Calculated properties

transition-state theory on ωB97M-V//r2SCAN+rVV10 with a CCSD(T) cluster correction predicts that the ligand transfer F* + HCl → Cl* + HF, which hands Cl to a top Si atom (originally bonded to 3 N and 1 F) on β-Si3N4(0001) with 6.0 F and 6.0 NH per nm² (1.50 nm² cell) (remark: r2SCAN+rVV10 missed its lab check on barriers) has a log10 of the gas-surface reaction rate per open site in s⁻¹ at 1 Torr and 150 °C, gas phase as the initial state of -23.6, a log10 of the gas-surface reaction rate per open site in s⁻¹ at 1 Torr and 250 °C, gas phase as the initial state of -18.6, a log10 of the gas-surface reaction rate per open site in s⁻¹ at 1 Torr and 350 °C, gas phase as the initial state of -15.2, a log10(k/s⁻¹) from the adsorbed state at 150 °C of -17.0, a log10(k/s⁻¹) from the adsorbed state at 250 °C of -11.6 and a log10(k/s⁻¹) from the adsorbed state at 350 °C of -7.9. transition-state theory on r2SCAN+rVV10 predicts that the reaction AsH3(g) → AsH2* + H* (dissociative adsorption) at the two atoms of one dimer (bare Si and bare Si) on clean Si(001)-(2×1) with a subsurface Ga atom under the reaction site (2.36 nm² cell) (remark: this method missed its lab check on barriers) has a common logarithm of the barrier-crossing frequency per free site, in s⁻¹, from the gas at 1 Torr and 600 °C of 4.4, a common logarithm of the barrier-crossing frequency per free site, in s⁻¹, from the gas at 1 Torr and 800 °C of 4.1 and a common logarithm of the barrier-crossing frequency per free site, in s⁻¹, from the gas at 1 Torr and 1000 °C of 3.9. transition-state theory on HSE06-D3(BJ)//r2SCAN+rVV10 predicts that the etch step (*O)2Si(OH)2 + FNO(g) → (*O)2SiF(OH) + OH(NO)(g) (FNO replacing OH) on α-quartz SiO2(0001) with 9.7 geminal silanols per nm² (1.44 nm² cell) (remark: r2SCAN+rVV10 missed its lab check on barriers; a lower path may exist) has a log10 of the gas-surface reaction rate per open site in s⁻¹ at 1 Torr and 25 °C, gas phase as the initial state of -7.9, a log10 of the gas-surface reaction rate per open site in s⁻¹ at 1 Torr and 250 °C, gas phase as the initial state of -4.3, a log10 of the gas-surface reaction rate per open site in s⁻¹ at 1 Torr and 600 °C, gas phase as the initial state of -2.2, a log10(k/s⁻¹) from the adsorbed state at 25 °C of -0.1 and a log10(k/s⁻¹) from the adsorbed state at 250 °C of 4.4. transition-state theory on ωB97M-V//r2SCAN+rVV10 with a CCSD(T) cluster correction gives the reaction GeH4(g) + H* → GeH3* + H2(g) (exchange with a surface group; the molecule's Ge atom gives one of its own H atoms to the leaving group, and takes the surface's) at a surface Ge atom next to Ge on H-covered Si(001)-2×1 (2.36 nm² cell) (remark: not checked against measurements; a lower path may exist) a common logarithm of the barrier-crossing frequency per free site, in s⁻¹, from the gas at 1 Torr and 400 °C of -9.9, a common logarithm of the barrier-crossing frequency per free site, in s⁻¹, from the gas at 1 Torr and 600 °C of -6.4, a common logarithm of the barrier-crossing frequency per free site, in s⁻¹, from the gas at 1 Torr and 800 °C of -4.1, a common logarithm of the barrier-crossing frequency per free site, in s⁻¹, from the gas at 1 Torr and 1000 °C of -2.6 and a log10(k/s⁻¹) from the adsorbed state at 400 °C of -2.5.